Calculated properties

hexagonal indium metal (space group P63/mmc)
functional: r²SCAN
bulk modulus: 42 GPa
expt.: In (I4/mmm): bulk modulus = 41 GPa (298 K)

orthorhombic Li2MgNbO2F3 (space group Imm2)
functional: r²SCAN
bulk modulus: 105 GPa

tetragonal dimanganese arsenide (space group P4/nmm)
functional: r²SCAN
bulk modulus: 75 GPa

rhombohedral ScNb2MoC3H (space group R3m)
functional: r²SCAN
bulk modulus: 234 GPa

orthorhombic Ba8Sr2Mg2Ga2OsTa2W3O30 (space group Immm)
functional: r2SCAN+U
bulk modulus: 157 GPa

orthorhombic BaAu2GeS4 (space group I222)
functional: r²SCAN
bulk modulus: 33 GPa

triclinic LaGdCuTiO6 (space group P-1)
functional: r2SCAN+U
bulk modulus: 167 GPa

Sc3Zr3TaN8 (space group R-3m)
functional: r²SCAN
bulk modulus: 216 GPa

rhombohedral ZrTi4InGaC3 (space group R3m)
functional: r²SCAN
bulk modulus: 150 GPa

orthorhombic Be8SnTe10 (space group P2221)
functional: r2SCAN+rVV10
bulk modulus: 52 GPa

cubic ThZrRu2 (space group Fm-3m)
functional: GGA-PBEsol
bulk modulus: 159 GPa

CuMg5O6 (space group P4/mmm)
functional: r2SCAN+U
bulk modulus: 169 GPa